Simulation summary

1. ordered Hf₀.₅Ti₀.₅CrN₂ (space group P2/m): WC magnetic moment per atom 0.51 μB/atom
2. CoPt (space group Pm3̄m): r2SCAN magnetic moment per atom 1.22 μB/atom; vs lab value: CoPt (tetragonal, P4/mmm): saturation moment per atom = 1.18 μB (low temperature)
3. ReSTe (space group P-6m2), at 8 GPa: PBEsol magnetic moment per atom 0.00 μB/atom
4. TiV2NbO8 (space group Pm), -3% uniaxial strain along [001]: PBEsol magnetic moment per atom 0.21 μB/atom